LDA gives ZnCu₄Er in #216 (on the lattice of ScCu4Zn) a magnetization M of 0.44 μB/atom.